Simulation summary

ordered inverse spinel Mg2SnO4(100) slab in #91, outermost layer a half layer of O, subsurface a half layer of Mg, a half layer of O and MgSn by DFT-r2SCAN → energy of filled surface states above the top of the valence band 1.24 eV, unoccupied surface-state position below the conduction band edge 0.46 eV, tensile surface stress τ averaged over in-plane directions 0.3 N/m
ordered Hg0.5Zn0.5Te in #115, Hg-site vacancy, at the chemical potential limit most favorable to the defect by r2SCAN+rVV10 with HSE06 band edges (remark: further charges may be stable) → formation energy (EF = Eg/2) 0.67 eV
Cs2CdSn3Se8 in #19, Co incorporated on the Sn sublattice, Wyck. 4a, frac. coords. 0.23 0.43 0.98 by r2SCAN+rVV10 with HSE06 band edges → photoluminescence linewidth at room temperature for recombination of a conduction-band electron with the defect in charge state +1 0.38 eV
Mg6NiO8(100) slab in #225, outermost layer Mg2NiO4, subsurface O, from the bulk band edges by DFT-HSE06 → ionisation energy 6.97 eV